We ran r²SCAN on LaMnC (space group P-1) and found that its mean Bader charge (La) is 1.31 e, its mean Bader charge (Mn) is 0.36 e and its mean Bader charge (C) is -1.66 e.
We ran r²SCAN+rVV10 on GeSb4Te6S (space group P-3m1) and found that its distance to the next valence band is 0.35 eV.
We ran r²SCAN+U on Na2CeCoF8 (space group P2/m) and found that its formation energy is -3.21 eV/atom.
We ran r²SCAN on SrIrVO6 (space group C2) and found that its largest spin moment within a sphere is 0.73 μB.